Q: What does r2SCAN give for TiTaO₄ in I4₁md, #109?
A: The formation energy from the elements is -3.15 eV per atom.